Calculated properties

Calculations on HfZrO4 (P21) (-0.8% biaxial strain parallel to (100)) with PBE yield a d_max from Hf to its first coordination shell of 2.249 Å and a strain perpendicular to the (100) plane of 0.596 %. Calculations on Hf3Zr4Sn (Pmm2) (+4.5% uniaxial strain parallel to [001]) with PBE yield a d_max from Hf to its first coordination shell of 3.342 Å and an average lateral strain of -1.345 %. With r2SCAN, we obtain for HfTiIr2Si4 (Pm) (-1% uniaxial strain along [010]) a d_max from Hf to its first coordination shell of 2.985 Å and an average lateral strain of 0.312 %. With PBEsol, we obtain for Hf2NiCu (Amm2) (+1.6% biaxial strain parallel to (010)) a d_max from Hf to its first coordination shell of 2.779 Å. With PBEsol, we obtain for SrHfRu4Si4 (C2/m) (+0.8% biaxial strain parallel to (010)) a d_max from Hf to its first coordination shell of 3.514 Å and a strain perpendicular to the (010) plane of -0.728 %. Calculations on HfNbGe2Si2 (C2) (-1% uniaxial strain parallel to [010]) with PBE yield a d_max from Hf to its first coordination shell of 3.347 Å and an average lateral strain of 0.117 %. Calculations on HfZr3O8 (Amm2) (-1.5% uniaxial strain parallel to [001]) with PBE yield a d_max from Hf to its first coordination shell of 2.073 Å and an average lateral strain of 0.149 %. Calculations on HfMoO5 (Pm) (-1.5% biaxial strain in the (001) plane) with PBE yield a d_max from Hf to its first coordination shell of 2.432 Å and a strain perpendicular to the (001) plane of 0.900 %.